First-principles data

PtIn6Ge2O9 (No. 225), In-on-Pt antisite by r2SCAN with HSE06 band edges => (2+/3+) charge transition level above the VBM 1.26 eV, (2+/3+) charge transition level below the CBM 1.29 eV, (1+/2+) charge transition level above the VBM 1.37 eV, (1+/2+) charge transition level below the CBM 1.17 eV, (0/1+) charge transition level above the VBM 1.86 eV, (0/1+) charge transition level below the CBM 0.68 eV
β-Ga2O3 (C2/m), C on O's site next to In on Ga's site by HSE (remark: the host may rearrange around C_O–In_Ga(+2)) => (2+/3+) charge transition level above the VBM 2.19 eV, (2+/3+) charge transition level below the CBM 1.99 eV, (0/2+) charge transition level above the VBM 2.32 eV, (0/2+) charge transition level below the CBM 1.87 eV
Sr2CrN3 (No. 2), C-for-N substitution, 2i site at (0.31, 0.92, 0.49), under the growth conditions most favorable for the defect by r2SCAN with HSE06 band edges => formation energy (charge +1, Fermi level at VBM) 0.07 eV, formation energy (charge 0, Fermi level at VBM) 0.54 eV, formation energy (charge -1, Fermi level at VBM) 1.88 eV
CdBeSe2 (No. 33), Li-for-Be substitution by r2SCAN with HSE06 band edges (remark: further charges may be stable) => (1-/0) charge transition level above the VBM 0.48 eV, (1-/0) charge transition level below the CBM 2.33 eV
Zr0.5Fe0.5Pt3 (No. 221), chemically disordered alloy by r²SCAN => formation enthalpy -0.70 eV/atom
Y2PtSi3 (P6/mmm), (0001) surface, ending in PtSi3 over 2 Y by r²SCAN => work function 4.98 eV
GaN (gallium nitride), Fe-Ga pair (Fe_Ga–Ga_i) by r²SCAN (remark: Fe_Ga–Ga_i(+3) has rearranged away from the named sites) => pair binding energy (energy released on pairing) for (Fe_Ga-Ga_i) (q = +3) from Fe_Ga (q = 0) + Ga_i (q = +3) 1.56 eV
cubic scandium oxide (No. 206), F-for-O substitution by HSE => (0/1+) charge transition level above the VBM 5.28 eV, (0/1+) charge transition level below the CBM 0.42 eV, (1-/0) charge transition level above the VBM 5.38 eV, (1-/0) charge transition level below the CBM 0.32 eV
Li2U3O7(PO4)2 (No. 141), (103)-oriented surface, outermost layer O, subsurface Li, UO3 (out of U2O5), O, P, O, UO2 (out of U2O5), O, OP and UO4, from the bulk band edges by HSE => E_vac − E_CBM 2.47 eV
CePuBr6 (No. 12) by HSE => computed monolayer bandgap Eg 3.43 eV
NiCu3 (No. 65), (010)-oriented surface, outermost layer 2 Cu, subsurface NiCu by r²SCAN => work function 4.60 eV
SrSnS2 (No. 14), (001)-oriented surface, outermost layer S, subsurface Sn, from the bulk band edges by HSE => E_vac − E_CBM 2.57 eV
Cu3Ag (P4/mmm), dilute Y solute by r²SCAN (remark: it replaces Ag) => enthalpy of solution at saturation 1.22 eV, solute relaxation volume 10.5 Å³ per solute atom
Sc2Co (No. 140), (211)-oriented surface, outermost layer Co, subsurface Sc by r²SCAN => work function 2.96 eV
HgTe0.881S0.119 (No. 154), chemically disordered alloy by HSE => computed bandgap 1.07 eV
hexagonal elpasolite Cs2NaAlF6 (R-3m), (0001) surface, ending in half a plane of Na over CsF3, from the bulk band edges by r²SCAN => ionization potential (IP) 5.64 eV